Crystal	Symmetry	System	Method	Remark	Transition level above valence band (+2/+1) [eV]	Transition level below conduction band (+2/+1) [eV]	Transition level above valence band (+1/0) [eV]	Transition level below conduction band (+1/0) [eV]	Transition level above valence band (0/-2) [eV]	Transition level below conduction band (0/-2) [eV]
perovskite GaO3Y	Pnma	O monovacancy (V_{O}), 8d site (0.2, 0.55, 0.7)	r2SCAN with HSE06 band edges	further charges may be stable	3.43	2.38	3.63	2.19	5.36	0.46